We ran SevenNet-l3i5+D3(BJ) (machine-learned potential) on Ba3Mg2Cu2As4 (space group P-3m1, No. 164) and found that its volume is 25.4 Å³ per atom.
We ran GAM on CoNiAl2 (space group P4/mmm, No. 123) (remark: without LO-TO splitting) and found that its top optical phonon is 369 cm⁻¹.
We ran r2SCAN on AgBC4N4 (space group P-43m, No. 215) (at 3 GPa) and found that its volume is 17.7 Å³ per atom.
We ran optB88-vdW on V5W3Pd4 (space group Imm2, No. 44) (remark: doubtful: the average over energy may be far from the value at the Fermi level itself, and can even change the other way) and found that its density of states within about 0.4 eV of the Fermi level is 0.890 states/eV per atom.
We ran r²SCAN+D3(BJ) on In2AlTeSe2 (space group Cm, No. 8) (-1% biaxial strain in the (001) plane) and found that its hole mass (harmonic mean over directions) is 0.323 m_e, its energy relative to the unstrained cell is 1.721 meV/atom and its mean in-plane stress, positive in tension is -0.907 GPa.
We ran HSE06 on YGeTaO6 (space group P312, No. 149) (-3% biaxial strain in the (0001) plane) (remark: doubtful) and found that its mean electron mass is 0.76 electron masses.
We ran WC on L12 VPd3 (+0.5% biaxial strain in the (001) plane) (remark: doubtful) and found that its mean Fermi velocity is 2.080 10⁵ m/s.
When LaCoAs2 (space group P4/nmm, No. 129) is calculated with WC (remark: doubtful: it includes the strain energy of another functional's geometry), the energy of formation is -0.87 eV per atom.
We ran PBEsol on Ca4H6BrCl (space group C2/m) and found that its volume is 14.0 Å³ per atom.
When C14H10N2 (space group P21/c, No. 14) is calculated with r²SCAN+D4, the calculated band gap is 2.74 eV.
We ran PBEsol on WPt2Co (space group Cmcm, No. 63) (at 4 GPa) and found that its volume is 13.7 Å³ per atom.
We ran HSE06+D3(BJ) on Pd3TaTeSe7 (space group Pm) (-1.2% uniaxial strain along [001]) and found that its calculated band gap is 0.00 eV.
We ran PBEsol on MgCdAgInS4 (space group Cm) (+5.4% shear strain between [001] and [010]) and found that its calculated smallest direct gap is 0.365 eV.
When CaInAlSe4 (space group I-4, No. 82) is calculated with PBEsol, the mean electron mass is 0.25 electron masses.
When BaAu2AlSn (space group P4/nmm, No. 129) is calculated with TM, the density of states within about 0.2 eV of the Fermi level is 0.570 states/eV per atom.
When PbGeSeO6 (space group P312, No. 149) is calculated with HSE06, the mean electron mass is 0.41 electron masses.
When In2Al3AsP4 (space group R3m, No. 160) (-1.6% biaxial strain in the (0001) plane) is calculated with PBEsol, the mean electron mass is 0.34 electron masses.
When C5H8O3S2 (space group P21/c, No. 14) (at 2 GPa) is calculated with HSE06+D3, the calculated smallest direct gap is 4.087 eV.
We ran PBEsol on TiTa7 (space group P4/mmm) and found that its density of states within about 0.2 eV of the Fermi level is 1.522 states/eV per atom.
When V5RuGe2 (space group P-4m2) is calculated with v2-sregTM, the density of states within about 0.2 eV of the Fermi level is 0.543 states/eV per atom.
When ZrAuAl (space group Imma, No. 74) is calculated with PBEsol, the density is 9.903 g/cm³, the mean distance to the nearest neighbour is 2.778 Å, the lattice constant a is 5.292 Å, the lattice constant b is 5.398 Å, the lattice constant c is 7.400 Å and the mean distance from the Au site to its 6 nearest neighbours is 2.663 Å.
We ran r2SCAN on W2MoSiC4 (space group P3m1, No. 156) (-1% biaxial strain in the (0001) plane) and found that its strain normal to the (0001) plane is 0.755 %.
We ran PBEsol+DMFT on Zr2TaNbGe2 (space group Immm, No. 71) (-1.2% biaxial strain in the (001) plane) and found that its largest lasting moment of a d shell in the paramagnet is 0.069 μB, its largest instantaneous moment of a d shell is 1.690 μB and its mass enhancement of the quasiparticles is 1.023.
When LaAlTa2O8 (space group P2, No. 3) is calculated with MACE-MPA-0 (machine-learned potential), the energy of formation is -3.15 eV per atom.